Q: What does B3LYP-D4/C-PCM with no outer waters give for [Zr(C<sub>2</sub>O<sub>4</sub>)(OH)(H<sub>2</sub>O)<sub>4</sub>]⁺(aq) (pentagonal bipyramidal, singlet, ligand bound by 2 carboxyl O; ligand, in any protonation state: oxalate)?
A: The max. harmonic vib. freq. is 3867 cm-1.

Q: What does DFT-HSE06 give for a silicon monovacancy near the interface of SiO<sub>2</sub> with the (111) face of silicon (site with 4 bonded Si neighbours, 4.0 Å into Si from interface 1) (remark: one site in one model)?
A: The total spin magnetic moment (q = -2) is 0.00 μ_B and the minimum Si–Si distance across the vacancy (q = -2) is 2.66 Å.

Task: estimate the r²SCAN + transition-state theory result for interstitial O in a non-crystalline In-Ga-Zn mixed oxide (In:Ga:Zn = 1:4:1 by moles of metal) (site average) (remark: a learned potential made the glass; not checked against measurements; it may sooner change its charge at most sites; a lower hop is often missed).
Answer: log10 of the O-O bond-switching rate per second to another O pair over the lowest barrier, charge 0, T = 100 °C -0.8, log10 of the O-O bond-switching rate per second to another O pair over the lowest barrier, charge 0, T = 250 °C 3.1 and log10 of the O-O bond-switching rate per second to another O pair over the lowest barrier, charge 0, T = 400 °C 5.3

Q: What does DFT-r2SCAN give for an O atom (bonded to 4 In; 3.77 Å from the defect) at an O vacancy (charge +2; the missing O was bonded to 3 In and 1 Ga; nearest metals In at 2.1 Å, Ga at 2.2 Å, In at 2.3 Å, In at 2.6 Å and Ga at 3.4 Å) in a-In-Ga-O (cation ratio In:Ga = 1:1) (remark: not checked against measurements; a learned potential made the glass; without the cell's charged background, about 0.2 eV higher per unit of positive charge; with the core hole its sign may differ)?
A: The initial-state O 1s core-level shift (CLS) from the mean O binding energy in the defect-free film is 0.35 eV and the initial-state ΔBE(O 1s) vs. the same atom without the defect is 0.18 eV.